Relaxed structures from a DFT study of interstitial O near the interface of amorphous HfO2 on amorphous In2O3

They can include metastable forms and reference structures, such as a clean host or a free molecule. Learned potentials proposed many of the starting structures, and made any amorphous part.

A periodic cell (Hf40In52O159, net moment 2 μB), relaxed in r2SCAN:
251
Lattice="11 0 0 0 11 0 0 0 26.2338" pbc="T T T"
O 10.929 9.539 0.04
Hf 5.392 5.599 0.199
Hf 7.739 8.246 0.224
O 5.882 9.56 0.206
O 9.528 7.219 0.276
O 1.113 0.895 0.548
O 10.952 4.647 0.476
In 9.831 0.271 0.597
O 3.795 6.648 0.617
O 7.74 0.935 0.722
In 1.725 5.828 0.815
O 2.715 3.788 0.979
O 2.853 9.757 1.119
In 5.742 0.45 1.344
In 0.787 2.944 1.365
O 3.799 1.381 1.563
In 4.42 8.446 1.558
O 8.717 9.463 1.657
O 9.936 2.028 1.826
O 6.543 7.502 1.805
In 7.969 2.935 1.996
O 5.543 4.796 2.011
In 10.698 8.482 1.989
O 1.474 7.448 2.242
In 2.17 0.227 2.446
O 6.111 2.156 2.58
In 4.194 3.219 2.637
O 1.063 4.928 2.894
O 8.224 4.774 3.057
O 5.636 10.21 3.105
O 0.238 10.304 3.165
O 1.409 2.05 3.271
In 7.459 9.134 3.283
In 6.475 6.027 3.436
O 4.279 7.593 3.514
In 10.144 5.399 3.571
O 9.807 7.48 3.661
In 10.321 1.437 3.841
In 2.387 6.583 3.901
O 8.29 2.019 4.015
O 3.511 4.643 4.17
O 2.777 10.601 4.426
In 6.381 1.008 4.455
O 4.337 2.147 4.534
O 10.438 3.483 4.62
O 7.047 7.646 4.625
In 1.578 3.719 4.652
O 7.948 10.446 4.825
In 4.357 9.125 4.985
In 0.946 9.768 5.186
In 8.358 3.622 5.444
O 6.468 5.063 5.381
O 2.326 8.15 5.448
O 1.301 5.669 5.642
In 8.907 7.54 5.628
O 10.702 0.556 5.678
In 4.849 3.781 5.763
O 9.306 5.526 5.756
In 3.252 1.01 5.979
O 5.183 10.891 5.969
O 6.725 2.448 6.124
O 10.373 8.893 6.383
O 1.815 2.699 6.469
In 9.007 10.59 6.565
O 4.742 8.032 6.799
In 10.809 4.99 7.142
In 6.088 6.342 7.112
In 2.751 6.766 7.055
O 4.242 5.232 7.205
O 9.687 3.077 7.348
O 7.677 7.846 7.325
O 1.936 10.946 7.295
O 4.251 2.374 7.38
In 0.336 1.55 7.506
In 5.999 1.262 7.662
O 7.486 10.769 7.987
O 1.663 5.142 8.217
In 5.964 9.191 8.225
O 10.268 6.673 8.384
O 10.195 10.937 8.364
In 2.921 3.539 8.455
O 7.374 5.024 8.54
In 0.066 8.894 8.476
O 1.796 7.725 8.685
O 4.72 10.848 8.773
In 8.663 3.334 9.246
In 8.301 6.962 9.19
O 5.967 7.286 9.177
In 2.677 0.187 9.31
O 1.491 2.067 9.317
O 6.629 2.254 9.447
O 10.44 4.345 9.743
O 9.469 8.754 9.832
In 0.798 6.041 9.886
O 1.552 9.575 10.029
In 8.671 10.723 9.966
O 4.011 4.097 10.107
In 6.013 4.378 10.078
O 6.657 9.764 10.385
In 5.668 0.631 10.648
O 9.378 1.715 10.563
O 3.69 0.981 10.983
In 0.303 2.959 11.032
O 7.79 4.07 11.196
In 5.712 7.743 11.204
O 7.891 7.077 11.272
O 3.587 7.264 11.333
O 1.563 4.755 11.51
O 0.452 7.211 11.573
O 5.695 5.631 11.796
In 2.101 8.576 11.942
In 3.606 5.157 11.952
In 9.563 8.17 11.958
O 9.003 10.263 12.103
O 6.735 0.987 12.358
In 8.278 2.428 12.364
O 1.787 10.544 12.629
O 0.958 1.924 12.747
In 3.074 1.654 12.804
O 10.082 3.717 12.794
In 7.652 5.535 12.828
O 4.233 3.375 13.117
In 0.169 5.514 13.068
O 5.811 8.707 13.088
In 10.744 10.987 13.162
In 7.237 10.207 13.381
O 9.383 6.607 13.495
O 10.798 8.927 13.542
O 3.069 8.513 13.837
O 9.286 1.491 13.973
O 7.148 3.53 14.085
O 3.872 5.752 14.147
O 1.304 4.176 14.357
O 3.832 0.763 14.512
O 6.454 6.179 14.479
Hf 4.715 7.637 14.523
Hf 0.08 2.647 14.595
In 2.312 10.249 14.718
Hf 5.19 4.138 14.757
O 0.738 6.585 14.861
O 8.378 8.993 14.898
O 0.593 0.542 15.121
O 6.905 0.352 15.177
Hf 10.258 7.968 15.219
Hf 7.914 2.218 15.574
O 9.582 3.618 15.623
Hf 2.329 5.518 15.597
O 1.095 8.811 15.842
O 3.469 3.776 15.934
O 5.842 8.314 15.981
O 5.848 2.578 16.205
Hf 4.856 0.56 16.26
O 9.137 6.441 16.285
O 3.317 7.175 16.291
Hf 7.08 6.863 16.436
O 3.618 9.902 16.427
O 9.154 0.858 16.566
O 0.826 2.483 16.614
O 5.688 5.294 16.615
Hf 8.072 10.12 16.573
O 10.056 9.357 16.915
Hf 9.331 4.688 17.306
Hf 0.099 0.752 17.367
O 1.717 5.062 17.445
O 7.975 3.186 17.471
Hf 2.44 8.546 17.464
O 6.25 10.719 17.503
O 3.629 1.242 17.676
Hf 2.52 3.104 17.679
O 7.743 8.374 17.737
Hf 6.195 3.992 17.976
O 1.408 10.331 18.02
O 7.581 5.613 18.241
O 0.702 7.492 18.179
O 4.353 3.521 18.548
O 10.568 4.459 18.809
O 8.497 10.35 18.821
Hf 10.052 8.616 18.891
O 10.072 1.548 19.02
O 1.473 1.66 18.958
Hf 6.569 9.647 19.147
O 3.196 9.016 19.314
Hf 2.907 0.151 19.398
Hf 1.195 5.835 19.389
O 5.815 7.829 19.465
O 3.147 6.261 19.616
O 2.099 3.882 19.671
O 9.065 7.2 19.877
O 4.97 10.754 19.883
Hf 0.217 2.931 20.126
O 6.123 4.471 20.085
Hf 7.143 6.393 20.224
O 10.497 9.916 20.331
Hf 8.943 0.596 20.417
Hf 4.075 3.679 20.521
O 7.206 1.795 20.581
Hf 4.032 7.615 20.621
O 0.488 7.466 20.682
O 3.648 1.709 20.79
O 7.186 10.236 21.054
O 0.279 4.946 21.201
O 1.941 10.742 21.234
O 9.575 2.498 21.323
O 8.426 5.146 21.307
Hf 5.623 0.779 21.52
O 5.508 6.613 21.617
Hf 7.452 3.483 21.815
Hf 0.864 9.109 21.803
Hf 9.884 6.56 21.863
O 1.075 2.48 22.001
O 3.207 4.749 21.971
O 7.827 7.611 21.977
O 5.374 2.86 22.138
O 2.777 8.001 22.142
O 9.318 0.146 22.373
O 10.022 8.547 22.686
O 4.267 10.913 22.71
Hf 2.49 1.077 22.818
Hf 8.054 9.576 22.886
Hf 1.312 4.471 23.027
O 6.503 4.752 23.248
Hf 10.248 1.795 23.266
O 0.543 6.441 23.296
Hf 6.637 6.762 23.45
O 6.793 0.311 23.493
O 8.234 2.758 23.476
Hf 4.456 4.416 23.588
O 6.206 8.799 23.663
O 0.828 0.578 23.798
O 2.997 2.844 23.802
O 9.055 6.321 23.903
O 1.178 9.014 23.887
O 10.762 3.664 24.033
Hf 2.665 7.311 24.126
O 4.687 6.4 24.183
O 2.544 5.251 24.447
Hf 5.071 10.314 24.527
Hf 10.482 7.898 24.734
O 3.166 0.459 24.843
O 8.62 9.088 24.819
O 3.56 8.945 24.929
O 9.379 1.123 24.993
Hf 7.455 1.798 25.081
In 9.416 4.79 25.327
O 5.5 1.181 25.531
O 4.952 3.903 25.503
O 6.906 6.606 25.552
Hf 1.831 10.129 25.579
O 1.279 7.347 25.668
In 3.531 2.283 25.857
O 7.897 3.591 26.142

A periodic cell (Hf40In52O159, charge +2), relaxed in r2SCAN:
251
Lattice="11 0 0 0 11 0 0 0 26.2338" pbc="T T T"
Hf 7.701 8.088 0.239
Hf 5.75 5.333 0.327
O 9.527 7.146 0.283
O 5.769 9.381 0.325
O 10.93 4.521 0.393
In 1.825 5.568 0.445
O 3.986 6.251 0.452
O 0.983 0.826 0.573
In 9.757 0.201 0.669
O 7.661 0.881 0.748
O 2.659 3.595 0.993
In 4.062 8.175 1.144
O 2.666 9.68 1.096
In 5.675 0.263 1.429
In 0.67 2.859 1.417
O 3.736 1.221 1.61
O 6.668 6.952 1.565
O 8.635 9.375 1.657
In 10.797 8.269 1.824
O 1.624 7.166 1.943
O 9.826 1.937 1.976
In 7.852 2.846 2.05
O 5.606 4.518 2.141
In 2.061 0.145 2.452
O 6.058 1.941 2.663
In 4.18 3.031 2.673
O 0.932 4.678 2.86
O 0.233 10.082 3.055
O 8.168 4.675 3.172
O 4.339 7.43 3.21
O 1.256 1.891 3.329
In 6.309 6.072 3.43
In 7.574 9.31 3.394
O 5.648 10.201 3.373
In 10.111 5.337 3.558
In 2.389 6.364 3.664
O 10.089 7.439 3.669
In 10.189 1.439 4.051
O 8.18 2.033 4.121
O 3.458 4.514 4.113
O 7.2 7.646 4.472
O 2.722 10.556 4.548
In 6.33 1.004 4.64
In 1.559 3.561 4.596
In 4.255 9.007 4.647
O 4.288 2.049 4.654
O 10.381 3.446 4.902
In 0.826 9.555 5.006
O 7.978 10.521 5.021
O 2.315 7.983 5.118
In 8.075 3.794 5.28
O 6.257 5.176 5.379
O 1.217 5.58 5.45
O 9.176 5.555 5.644
In 9.005 7.573 5.564
O 10.696 0.409 5.781
In 4.721 3.771 5.806
In 3.202 0.928 6.151
O 6.623 2.592 6.224
O 5.215 10.991 6.322
O 1.792 2.587 6.424
O 4.765 8.111 6.479
O 10.524 8.797 6.469
In 10.749 4.747 6.795
In 2.465 6.7 6.838
In 8.986 10.355 6.825
In 5.867 6.432 7.12
O 4.041 5.307 7.15
O 7.851 8.377 7.182
O 4.16 2.439 7.503
In 0.312 1.579 7.561
O 9.791 3.079 7.7
O 1.946 10.963 7.685
In 5.779 9.526 7.757
In 5.995 1.52 7.904
O 1.408 5.088 8.107
O 7.457 10.958 8.31
O 9.751 5.9 8.356
O 1.764 7.768 8.43
O 10.155 0.032 8.526
In 2.889 3.741 8.514
O 7.115 5.364 8.506
In 0.584 9.431 8.583
O 5.972 7.829 8.929
In 8.249 7.296 8.974
O 4.793 0.018 9.179
O 1.52 2.226 9.341
In 9.1 4.097 9.418
In 0.514 6.41 9.508
O 10.088 8.279 9.575
In 2.736 0.456 9.671
O 6.538 2.423 9.69
In 8.661 0.45 10.025
O 4.048 4.341 10.078
In 6.074 4.447 10.084
O 1.477 10.029 10.513
O 9.563 2.21 10.603
O 10.722 4.766 10.595
In 5.507 7.818 10.925
In 5.436 1.075 10.995
In 0.557 2.916 11.11
O 3.513 7.288 11.147
O 7.838 7.598 11.063
O 7.934 4.452 11.215
O 3.503 1.391 11.407
O 0.718 7.084 11.49
O 5.396 9.883 11.609
O 5.771 5.859 11.652
In 9.845 8.239 11.672
O 9.24 10.28 11.736
O 7.281 1.012 11.841
In 2.115 8.588 11.893
O 1.963 4.253 12.039
In 3.72 5.348 11.97
In 8.417 2.804 12.429
In 7.64 6.109 12.643
O 0.982 1.598 12.745
In 0.226 5.452 12.786
O 5.809 9.62 12.986
In 10.735 0 13.083
O 4.633 3.647 13.087
O 10.265 3.638 13.052
O 5.814 8.194 13.12
In 2.95 2.464 13.187
O 0.243 9.026 13.244
O 9.526 6.834 13.257
In 7.771 10.636 13.356
O 3.183 9.036 13.601
O 9.2 1.345 13.878
O 7.174 3.269 14.111
O 3.989 6.02 14.192
O 1.596 3.741 14.501
O 6.832 5.885 14.541
O 3.655 1.023 14.6
O 0.79 6.368 14.63
Hf 0.075 2.547 14.682
O 8.765 9.264 14.656
Hf 5.441 4.279 14.804
Hf 4.412 8.021 14.884
In 2.265 10.429 14.86
O 6.878 0.365 15.126
O 0.488 0.472 15.095
Hf 10.491 7.979 15.066
Hf 2.4 5.424 15.521
Hf 7.91 2.187 15.677
O 9.601 3.53 15.677
O 1.219 8.771 15.699
O 6.176 8.362 15.758
O 3.646 3.84 15.953
O 3.842 9.722 16.136
Hf 4.897 0.616 16.201
O 9.27 6.492 16.215
O 5.904 2.586 16.284
Hf 7.194 6.798 16.404
O 3.307 7.127 16.379
Hf 8.086 10.028 16.498
O 9.121 0.794 16.571
O 0.814 2.351 16.686
O 5.722 5.373 16.685
O 10.058 9.374 16.909
Hf 9.38 4.701 17.295
O 1.687 4.997 17.35
Hf 2.221 8.48 17.434
O 6.249 10.675 17.439
Hf 0.034 0.674 17.452
O 8.006 3.205 17.529
O 3.629 1.15 17.62
Hf 2.538 3.072 17.655
O 7.835 8.333 17.717
O 1.519 10.369 17.877
Hf 6.209 3.991 18.007
O 0.619 7.434 18.115
O 7.662 5.608 18.223
O 4.374 3.416 18.557
O 10.575 4.41 18.795
Hf 9.903 8.579 18.814
O 8.457 10.342 18.817
O 1.475 1.613 18.996
O 10.043 1.513 19.058
Hf 6.541 9.655 19.121
O 3.163 9.02 19.206
Hf 2.905 0.122 19.389
Hf 1.175 5.775 19.366
O 5.823 7.821 19.354
O 3.106 6.255 19.521
O 2.104 3.851 19.626
O 9.026 7.172 19.907
O 4.958 10.723 19.887
Hf 0.209 2.877 20.141
O 6.123 4.436 20.073
Hf 7.129 6.37 20.206
O 10.492 9.867 20.231
Hf 8.905 0.558 20.45
Hf 4.077 3.626 20.527
Hf 4.002 7.625 20.492
O 7.185 1.764 20.616
O 0.478 7.376 20.621
O 3.647 1.664 20.802
O 7.161 10.206 21.063
O 0.263 4.859 21.177
O 1.911 10.707 21.216
O 8.413 5.095 21.281
O 9.553 2.44 21.368
Hf 5.603 0.746 21.542
O 5.455 6.604 21.462
Hf 0.827 9.049 21.712
Hf 7.434 3.46 21.847
Hf 9.886 6.484 21.833
O 1.063 2.412 21.992
O 3.172 4.68 21.966
O 7.771 7.548 22.002
O 2.764 8.042 22.02
O 5.356 2.82 22.152
O 9.307 0.072 22.392
O 9.995 8.475 22.624
O 4.24 10.876 22.734
Hf 2.45 1.022 22.814
Hf 8.031 9.504 22.891
Hf 1.304 4.39 22.998
O 6.429 4.765 23.192
O 0.674 6.424 23.158
Hf 10.202 1.739 23.31
Hf 6.407 6.792 23.351
O 6.765 0.311 23.542
O 8.191 2.788 23.561
Hf 4.417 4.36 23.616
O 6.121 8.823 23.622
O 2.969 2.78 23.799
O 1.14 9.005 23.806
O 0.792 0.559 23.853
O 9.257 6.223 23.896
O 4.487 6.415 23.875
O 10.75 3.604 24
Hf 2.58 7.271 23.972
O 2.472 5.173 24.507
Hf 4.994 10.264 24.543
Hf 10.447 7.825 24.677
O 8.559 8.959 24.789
O 3.116 0.394 24.851
O 3.489 8.847 24.985
O 9.313 1.115 25.057
Hf 7.369 1.73 25.102
In 9.363 4.667 25.288
O 6.877 6.553 25.345
O 4.987 3.784 25.481
Hf 1.699 10.112 25.516
O 5.443 1.044 25.616
O 1.242 7.299 25.584
In 3.519 2.196 25.871
O 7.715 3.667 26.229
O 10.835 9.476 26.224

A periodic cell (Hf40In52O159, charge +2), relaxed in r2SCAN:
251
Lattice="11 0 0 0 11 0 0 0 26.2338" pbc="T T T"
O 10.86 9.489 0.001
Hf 7.71 8.102 0.233
Hf 5.72 5.378 0.338
O 9.536 7.143 0.274
O 5.792 9.392 0.318
O 10.963 4.572 0.435
In 1.843 5.634 0.511
O 3.982 6.312 0.481
In 9.791 0.214 0.641
O 1.035 0.842 0.554
O 7.699 0.878 0.744
O 2.71 3.642 0.986
O 2.721 9.712 1.081
In 4.113 8.214 1.244
In 5.714 0.283 1.417
In 0.744 2.886 1.38
O 3.785 1.254 1.604
O 6.671 6.992 1.599
O 8.668 9.361 1.656
In 10.798 8.304 1.848
O 9.89 1.975 1.894
In 7.907 2.839 2.044
O 1.643 7.252 1.995
O 5.633 4.527 2.132
In 2.116 0.167 2.439
O 6.107 1.96 2.657
In 4.211 3.041 2.7
O 1.035 4.774 2.884
O 0.238 10.16 3.056
O 8.243 4.642 3.168
O 1.367 1.962 3.278
O 4.332 7.471 3.269
O 5.675 10.185 3.325
In 6.454 5.969 3.442
In 7.556 9.22 3.355
In 10.168 5.341 3.566
In 2.416 6.415 3.724
O 10.099 7.456 3.693
In 10.31 1.44 3.924
O 8.276 1.949 4.088
O 3.533 4.52 4.156
O 7.211 7.588 4.479
O 2.753 10.572 4.498
In 6.382 0.965 4.592
In 1.606 3.614 4.628
O 4.38 2.023 4.665
In 4.287 9.036 4.714
O 10.456 3.438 4.797
In 0.86 9.585 5.004
O 7.936 10.41 5.014
O 2.307 8.032 5.194
In 8.274 3.662 5.357
O 6.402 5.062 5.398
O 1.324 5.6 5.541
In 9.019 7.556 5.602
O 10.78 0.471 5.688
O 9.248 5.53 5.651
In 4.811 3.744 5.822
In 3.271 0.886 6.135
O 6.749 2.463 6.21
O 5.224 10.821 6.24
O 1.917 2.582 6.41
O 4.693 7.99 6.52
O 10.459 8.885 6.462
In 9.073 10.534 6.686
In 10.798 4.947 6.931
In 2.66 6.732 6.919
In 6.067 6.405 7.065
O 4.219 5.258 7.235
O 7.655 7.983 7.155
In 0.398 1.651 7.481
O 4.275 2.381 7.485
O 9.75 3.138 7.498
O 1.988 10.904 7.613
In 6.087 1.401 7.849
In 5.788 9.399 7.765
O 1.573 5.01 8.118
O 7.526 10.798 8.236
O 10.287 0.112 8.349
O 10.114 6.45 8.269
In 2.996 3.632 8.526
O 1.787 7.694 8.534
In 0.502 9.284 8.528
O 7.322 5.229 8.586
In 8.33 7.221 9.027
O 5.935 7.693 8.967
O 4.812 0.032 9.063
O 1.527 2.189 9.34
In 8.797 3.64 9.332
In 2.706 0.375 9.6
O 6.68 2.441 9.58
In 0.737 6.108 9.655
O 9.639 8.897 9.658
In 8.925 10.968 9.93
In 6.056 4.475 10.101
O 4.071 4.183 10.182
O 10.456 4.509 10.183
O 1.416 9.971 10.435
O 9.443 1.905 10.61
In 5.509 1.059 10.848
In 5.517 7.727 10.954
In 0.422 2.905 11.079
O 7.816 7.394 11.125
O 3.545 1.252 11.343
O 7.837 4.298 11.278
O 3.495 7.309 11.274
O 5.885 9.806 11.273
O 0.469 7.148 11.415
O 1.694 4.659 11.604
O 5.714 5.824 11.751
In 9.676 8.262 11.75
In 1.985 8.583 11.884
In 3.64 5.306 12.021
O 8.975 10.282 11.954
O 6.907 1.134 12.277
In 8.336 2.652 12.43
O 4.952 9.852 12.382
O 0.921 1.564 12.724
In 7.665 5.879 12.703
O 10.224 3.663 12.925
In 0.179 5.503 12.877
In 2.969 2.235 13.133
O 4.463 3.63 13.142
O 9.468 6.808 13.333
O 0.152 9.042 13.256
In 10.508 10.994 13.256
O 5.649 9.064 13.391
In 7.353 10.42 13.364
O 2.999 8.931 13.656
O 9.219 1.494 13.993
O 7.162 3.405 14.155
O 1.612 3.825 14.247
O 3.948 6.037 14.219
O 6.74 5.958 14.549
O 3.628 0.932 14.613
Hf 0.083 2.616 14.629
O 0.738 6.387 14.695
O 8.709 9.309 14.668
Hf 5.387 4.294 14.826
Hf 4.336 8.036 14.921
In 2.19 10.396 14.888
O 0.46 0.519 15.125
Hf 10.412 8.004 15.12
O 6.867 0.391 15.176
Hf 2.362 5.43 15.53
Hf 7.915 2.219 15.646
O 9.644 3.609 15.66
O 6.122 8.35 15.75
O 1.152 8.776 15.745
O 3.57 3.827 15.956
Hf 4.883 0.622 16.233
O 9.217 6.519 16.232
O 3.78 9.709 16.173
O 5.873 2.592 16.285
Hf 7.144 6.81 16.425
O 3.243 7.123 16.41
Hf 8.067 10.078 16.521
O 9.116 0.829 16.603
O 0.858 2.42 16.617
O 5.681 5.356 16.696
O 10.001 9.337 16.89
Hf 9.375 4.733 17.301
Hf 0.051 0.762 17.436
O 1.65 5.015 17.36
O 8.011 3.233 17.494
Hf 2.181 8.496 17.466
O 6.205 10.672 17.461
O 3.615 1.162 17.64
Hf 2.532 3.108 17.681
O 7.776 8.356 17.725
O 1.464 10.395 17.895
Hf 6.21 3.99 18.017
O 0.577 7.449 18.143
O 7.632 5.618 18.231
O 4.37 3.434 18.567
O 10.558 4.429 18.813
Hf 9.87 8.604 18.82
O 8.443 10.361 18.81
O 1.46 1.66 18.97
O 10.041 1.542 19.058
Hf 6.527 9.657 19.137
O 3.124 9.048 19.228
Hf 2.888 0.143 19.404
Hf 1.154 5.8 19.392
O 5.798 7.827 19.361
O 3.081 6.298 19.513
O 2.1 3.883 19.649
O 9.014 7.186 19.902
O 4.94 10.721 19.907
O 6.115 4.448 20.082
Hf 0.2 2.908 20.159
Hf 7.116 6.383 20.217
O 10.467 9.878 20.244
Hf 8.906 0.574 20.446
Hf 4.074 3.639 20.543
Hf 3.988 7.646 20.504
O 7.181 1.778 20.604
O 0.472 7.388 20.653
O 3.632 1.68 20.805
O 7.166 10.217 21.063
O 0.253 4.878 21.198
O 1.889 10.739 21.219
O 8.408 5.11 21.28
O 9.549 2.459 21.366
O 5.447 6.628 21.478
Hf 5.609 0.753 21.553
Hf 0.818 9.073 21.725
Hf 7.431 3.471 21.845
Hf 9.875 6.502 21.85
O 1.06 2.439 22.006
O 3.174 4.708 21.974
O 7.773 7.563 22.001
O 2.755 8.058 22.033
O 5.353 2.828 22.155
O 9.312 0.093 22.388
O 9.991 8.494 22.634
O 4.237 10.886 22.732
Hf 2.457 1.046 22.824
Hf 8.037 9.526 22.896
Hf 1.305 4.414 23.027
O 6.43 4.779 23.185
O 0.66 6.437 23.193
Hf 10.21 1.762 23.306
Hf 6.424 6.802 23.363
O 6.765 0.323 23.523
O 8.194 2.787 23.544
Hf 4.418 4.386 23.624
O 6.137 8.834 23.632
O 2.972 2.808 23.807
O 1.137 9.021 23.812
O 0.8 0.576 23.852
O 9.24 6.243 23.9
O 4.505 6.435 23.903
O 10.753 3.623 24.03
Hf 2.591 7.293 23.989
O 2.485 5.199 24.52
Hf 5.005 10.279 24.542
Hf 10.46 7.842 24.685
O 8.574 8.982 24.798
O 3.135 0.424 24.85
O 9.325 1.115 25.037
O 3.498 8.882 24.955
Hf 7.394 1.755 25.104
In 9.393 4.718 25.331
O 6.885 6.558 25.363
O 5.01 3.817 25.485
Hf 1.73 10.127 25.517
O 5.471 1.065 25.609
O 1.261 7.33 25.603
In 3.552 2.22 25.876
O 7.767 3.653 26.22

A periodic cell (Hf40In52O159, charge -2), relaxed in r2SCAN:
251
Lattice="11 0 0 0 11 0 0 0 26.2338" pbc="T T T"
O 10.923 9.515 0.039
Hf 5.42 5.581 0.215
Hf 7.739 8.217 0.214
O 5.883 9.538 0.202
O 9.532 7.193 0.269
O 10.978 4.617 0.409
In 9.844 0.255 0.6
O 1.103 0.868 0.555
O 3.811 6.615 0.613
O 7.744 0.902 0.721
In 1.74 5.793 0.763
O 2.719 3.754 0.978
O 2.847 9.719 1.123
In 5.743 0.422 1.345
In 0.776 2.944 1.39
O 3.792 1.343 1.566
In 4.426 8.417 1.559
O 8.71 9.42 1.66
O 9.926 2.012 1.832
O 6.525 7.439 1.766
In 7.96 2.922 1.998
O 5.552 4.756 2.018
In 10.703 8.44 1.984
O 1.472 7.379 2.216
In 2.155 0.196 2.446
O 6.105 2.125 2.572
In 4.189 3.186 2.636
O 1.026 4.845 2.851
O 8.246 4.78 2.997
O 5.634 10.172 3.095
O 0.23 10.262 3.151
O 1.392 2.01 3.27
In 7.47 9.125 3.298
In 6.5 5.996 3.432
O 4.284 7.565 3.506
In 10.151 5.375 3.608
O 9.861 7.464 3.691
In 10.298 1.412 3.849
In 2.386 6.543 3.882
O 8.265 2.015 4.014
O 3.486 4.614 4.145
O 2.756 10.576 4.432
In 6.361 0.991 4.467
O 4.325 2.124 4.533
O 10.419 3.443 4.635
In 1.56 3.682 4.644
O 7.1 7.609 4.599
O 7.943 10.448 4.828
In 4.329 9.096 4.987
In 0.925 9.727 5.19
O 6.46 5.032 5.369
O 2.317 8.11 5.407
In 8.339 3.582 5.477
O 1.238 5.639 5.577
O 10.685 0.521 5.669
O 9.276 5.492 5.732
In 8.946 7.52 5.662
In 4.825 3.767 5.759
In 3.232 0.973 5.996
O 5.16 10.874 5.963
O 6.696 2.423 6.13
O 1.806 2.615 6.417
O 10.387 8.884 6.423
In 8.998 10.546 6.588
O 4.753 8.037 6.781
In 2.669 6.718 7.042
In 10.754 4.952 7.148
O 4.216 5.248 7.144
In 6.068 6.34 7.113
O 9.635 3.046 7.339
O 7.662 7.852 7.297
O 1.905 10.894 7.326
O 4.23 2.366 7.374
In 0.318 1.54 7.496
In 5.972 1.257 7.685
O 7.459 10.768 7.98
O 1.609 5.019 8.153
In 5.941 9.192 8.211
O 10.217 6.627 8.341
O 10.162 10.976 8.357
In 2.915 3.498 8.492
O 7.356 5.026 8.526
O 1.789 7.673 8.619
In 0.211 9.004 8.57
O 4.688 10.831 8.777
In 8.311 6.99 9.173
O 5.993 7.299 9.176
O 1.461 2.075 9.299
In 8.624 3.334 9.253
In 2.624 0.163 9.367
O 6.598 2.279 9.453
O 10.395 4.351 9.727
In 0.812 6.069 9.797
O 9.49 8.767 9.787
O 4.015 4.261 10.028
In 8.679 10.725 9.977
In 6.013 4.446 10.1
O 1.319 9.845 10.248
O 6.665 9.786 10.379
O 9.334 1.73 10.571
In 5.66 0.642 10.656
O 3.699 1.098 10.913
In 0.272 2.983 11.005
O 7.771 4.104 11.225
O 3.609 7.316 11.197
In 5.733 7.808 11.212
O 7.915 7.128 11.262
O 1.552 4.769 11.446
O 0.494 7.219 11.515
O 5.701 5.707 11.814
In 2.135 8.634 11.842
In 3.594 5.247 11.911
In 9.639 8.19 11.922
O 9.05 10.259 12.11
O 6.763 0.976 12.344
In 8.258 2.459 12.393
O 0.872 1.869 12.682
In 3.023 1.581 12.791
O 10.073 3.744 12.799
In 7.662 5.607 12.83
O 2.082 10.631 12.765
O 4.097 3.381 12.862
In 0.208 5.515 13.031
In 10.791 0.028 13.127
O 5.75 8.823 13.088
In 7.277 10.213 13.397
O 9.46 6.669 13.458
O 10.974 8.98 13.49
O 3.086 8.315 13.744
O 9.275 1.514 13.988
O 7.03 3.469 14.101
O 4.015 5.607 14.188
O 1.375 4.102 14.298
O 6.708 6.559 14.411
Hf 4.78 7.573 14.536
O 4.191 1.435 14.567
Hf 0.079 2.661 14.596
Hf 4.943 3.634 14.668
In 2.226 10.013 14.698
O 0.738 6.487 14.845
O 8.487 9.062 14.898
O 0.619 0.566 15.102
O 6.926 0.362 15.189
Hf 10.377 7.998 15.201
Hf 7.924 2.245 15.601
O 9.578 3.67 15.601
Hf 2.364 5.511 15.568
O 1.116 8.78 15.883
O 3.395 3.71 15.975
O 5.823 8.312 16.062
O 3.62 9.969 16.237
Hf 4.87 0.571 16.268
O 9.237 6.519 16.33
O 3.354 7.155 16.278
O 5.895 2.519 16.354
O 5.811 5.226 16.398
Hf 7.132 6.888 16.376
O 9.148 0.903 16.588
O 0.78 2.487 16.638
Hf 8.094 10.149 16.579
O 10.06 9.503 16.977
Hf 0.098 0.704 17.347
Hf 9.358 4.728 17.297
O 1.722 5.079 17.437
Hf 2.365 8.528 17.398
O 8.013 3.234 17.489
O 6.253 10.709 17.514
O 3.643 1.241 17.71
Hf 2.477 3.091 17.714
O 7.817 8.39 17.765
Hf 6.18 4.026 17.878
O 1.484 10.364 18.022
O 7.568 5.644 18.204
O 0.685 7.512 18.214
O 4.328 3.606 18.522
O 10.573 4.454 18.818
Hf 9.957 8.618 18.831
O 8.454 10.385 18.852
O 10.085 1.511 19.04
O 1.469 1.658 18.978
Hf 6.559 9.644 19.146
O 3.216 9 19.266
Hf 2.905 0.139 19.387
Hf 1.192 5.832 19.396
O 5.832 7.813 19.455
O 3.152 6.225 19.646
O 2.084 3.881 19.691
O 9.091 7.14 19.879
O 4.962 10.738 19.899
Hf 0.207 2.918 20.128
O 6.14 4.458 20.07
Hf 7.15 6.366 20.19
O 10.478 9.861 20.305
Hf 8.937 0.592 20.427
Hf 4.086 3.703 20.502
O 7.204 1.781 20.6
Hf 4.035 7.622 20.588
O 0.533 7.409 20.736
O 3.666 1.724 20.78
O 7.164 10.227 21.076
O 0.266 4.92 21.22
O 1.937 10.734 21.238
O 9.567 2.493 21.332
O 8.416 5.137 21.323
Hf 5.609 0.78 21.511
O 5.506 6.596 21.598
Hf 7.443 3.475 21.815
Hf 0.854 9.091 21.778
Hf 9.889 6.54 21.856
O 1.07 2.459 22.007
O 3.201 4.726 21.986
O 7.827 7.611 21.967
O 5.373 2.864 22.143
O 2.803 8.008 22.132
O 9.332 0.122 22.375
O 10.025 8.527 22.682
O 4.27 10.918 22.72
Hf 2.481 1.062 22.82
Hf 8.053 9.557 22.88
Hf 1.311 4.453 23.033
Hf 10.245 1.781 23.267
O 6.502 4.739 23.263
O 0.555 6.422 23.316
Hf 6.621 6.752 23.416
O 6.802 0.293 23.52
O 8.225 2.739 23.479
Hf 4.457 4.398 23.594
O 6.202 8.787 23.662
O 0.827 0.574 23.813
O 2.994 2.825 23.814
O 9.068 6.307 23.896
O 1.179 9.006 23.868
O 10.75 3.648 24.019
Hf 2.67 7.298 24.099
O 4.675 6.391 24.155
O 2.538 5.236 24.468
Hf 5.071 10.299 24.527
Hf 10.488 7.877 24.722
O 8.622 9.065 24.815
O 3.162 0.432 24.854
O 3.562 8.925 24.921
O 9.384 1.11 24.999
Hf 7.456 1.769 25.079
In 9.404 4.771 25.314
O 5.495 1.168 25.54
O 4.949 3.894 25.512
O 6.91 6.588 25.522
Hf 1.83 10.092 25.579
O 1.298 7.365 25.663
In 3.528 2.259 25.862
O 7.889 3.573 26.142
